First-principles data

Task: estimate the r2SCAN result for rhombohedral Cs2Nb3Sn5I (#166).
Answer: magnetic moment per atom 0.0 Bohr magnetons per atom